| formula | space group | system | theory | result | measured |
|---|---|---|---|---|---|
| KTaO3 (KTO) | Cmcm | - | GGA-PBE | lowest zone-center optical phonon frequency (negative if imaginary) -71.27 cm-1; direction-averaged optical dielectric constant 2.728; directionally averaged long-wavelength refractive index 1.652 | KTaO3 (Pm-3m): electronic permittivity = 4.592; KTaO3 (cubic perovskite, Pm-3m): refractive index = 2.24 (single crystal, paraelectric phase) |
| LaTaO2S2 | R-3m | - | SevenNet-0 (machine-learned potential) | lowest zone-center optical phonon frequency (negative if imaginary) -92.13 cm-1 | - |
| Zn2PH | P-6m2 | - | DFT-LDA | lowest zone-center optical phonon frequency (negative if imaginary) -427.7 cm-1 | - |
| Cr2Tl | I4/mmm | - | GGA-PBEsol | lowest zone-center optical phonon frequency (negative if imaginary) 126.1 cm-1 | - |
| WZ indium phosphide | - | under biaxial strain of +1% in the (0001) plane | PET-OMAD-S+D3(BJ) (machine-learned potential) | lowest zone-center optical phonon frequency (negative if imaginary) 50.61 cm-1 | - |
| marcasite-type ruthenium diarsenide | Pnnm | +1% axial strain in the [010] direction | WC | lowest zone-center optical phonon frequency (negative if imaginary) 126.7 cm-1 | - |
| Sr2InSbO6 | P4/mmm | - | PBE+D3(BJ) | lowest zone-center optical phonon frequency (negative if imaginary) -28.14 cm-1 | - |
| RuSe2 (ruthenium diselenide) | Pnnm | cell parameters taken from FeSe2 | GGA-PBE | lowest zone-center optical phonon frequency (negative if imaginary) 126.6 cm-1 | - |